{"compound": "BeLiP", "space_group": "#129", "system": "native phosphorus interstitial (P_i)", "method": "r²SCAN with HSE06 band edges", "ε(+/-) − Ev [eV]": 0.78, "Ec − ε(+/-) [eV]": 0.99}
{"compound": "HZO", "system": "fluorine hopping between interstitial positions, ordered ferroelectric, -1 charge state", "method": "RPA+ on HSE06's orbitals", "remark": "this method missed its lab check", "activation energy for migration along [0 0 1] [eV]": 0.83}
{"compound": "zircon-type lutetium orthovanadate", "space_group": "#141", "system": "native lutetium interstitial (Lu_i)", "method": "r²SCAN with HSE06 band edges", "remark": "further charges may be stable", "ε(3+/2+) − Ev [eV]": 2.66, "Ec − ε(3+/2+) [eV]": 1.82, "ε(2+/+) − Ev [eV]": 3.24, "Ec − ε(2+/+) [eV]": 1.24}
{"compound": "Tb2BaS4", "space_group": "#62", "system": "substitutional potassium on the barium site (KBa)", "method": "DD-RSH-CAM", "remark": "4f levels left out", "ε(+/-) − Ev [eV]": 0.64, "Ec − ε(+/-) [eV]": 2.40}
{"compound": "orthorhombic cesium perrhenate(011) surface", "system": "terminated by a half layer of O, with Re, a half layer of O and O beneath", "method": "DFT-r2SCAN", "γ_surf [J/m^2]": 0.20}
{"compound": "BiCaSe2F", "space_group": "#129", "method": "r²SCAN+rVV10", "layer thickness between outermost atomic planes [Å]": 11.55, "layer strain upon isolation from the bulk [%]": -0.5, "repeat distance per layer in the bulk [Å]": 14.39, "shortest interatomic distance between layers [Å]": 3.48}
{"compound": "Sr2GaNbO6", "space_group": "I4/m", "system": "La on Sr's site", "method": "r²SCAN with HSE06 band edges", "remark": "further charges may be stable", "emission linewidth at 300 K for hole capture by the 0 charge state [eV]": 0.65}
{"compound": "Rb2W3O12Te", "space_group": "#159", "system": "neutral vacant oxygen site (VO), 6c position, (x, y, z) = (0.13, 0.26, 0.88), oxygen-rich environment", "method": "DFT-r2SCAN", "defect formation energy without geometry optimisation [eV]": 3.81, "change in total magnetic moment [μB]": 0.0}
{"compound": "Ag2GeTeS2(010) surface", "space_group": "#44", "system": "Ag-terminated, with S beneath", "method": "r²SCAN+rVV10", "theoretical electronic band gap of the surface [eV]": 0.40}
{"compound": "InP", "space_group": "F-43m", "system": "Hf migration by the vacancy mechanism, zinc-blende, on In's site, paired with a vacancy of In, charge -2", "method": "DFT-HSE06", "3D migration barrier [eV]": 1.67, "energy at the top of the highest solute-atom jump [eV]": 1.08}
{"compound": "thulium oxyiodide", "space_group": "#129", "system": "native iodine interstitial (I_i), in the growth limit that most favours this defect", "method": "r²SCAN+rVV10 with HSE06 band edges", "remark": "further charges may be stable", "formation energy with the Fermi level at midgap [eV]": 3.58}
{"compound": "ZnCaBaP2", "space_group": "#36", "system": "substitutional aluminum on the zinc site (AlZn)", "method": "DFT-HSE06", "ε(+/0) − Ev [eV]": 1.18, "Ec − ε(+/0) [eV]": 0.02}
{"compound": "lanthanum diselenide(10-1) surface", "space_group": "#14", "system": "La-terminated, with Se beneath, from the bulk band edges", "method": "r²SCAN+rVV10", "E_vac − E_CBM [eV]": 3.94}
{"compound": "Ba2LaC3O9F(001) surface", "space_group": "#11", "system": "BaF-terminated, with 2 O beneath", "method": "DFT-r2SCAN", "γ_surf [J/m^2]": 0.52}
{"compound": "calcium fluoride", "space_group": "#225", "system": "native fluorine interstitial (F_i)", "method": "DFT-HSE06", "0–0 transition energy for electron capture starting from charge state 0 [eV]": 7.52, "reorganization energy for electron capture by the q = 0 defect [eV]": 2.30, "average phonon energy ⟨ħω⟩ for electron trapping at a defect of charge 0 [meV]": 45, "lower limit on the Huang–Rhys factor for electron capture by a center of charge 0": 50.7, "classical barrier height Eb for radiationless electron capture at defect charge 0 [eV]": 2.95, "emission peak energy for radiative electron capture in charge state 0 [eV]": 5.21}
{"compound": "GaLiSi2O6", "space_group": "#15", "system": "vacant oxygen site (VO), on the 8f position with (x, y, z) = (0.13, 0.26, 0.67)", "method": "DFT-HSE06", "remark": "further charges may be stable; The perfect crystal gains by a distortion that a defect or a carrier set off in another calculation, so it is probably unstable at 0 K, and these numbers are for the undistorted form", "ε(2+/0) − Ev [eV]": 3.72, "Ec − ε(2+/0) [eV]": 2.79}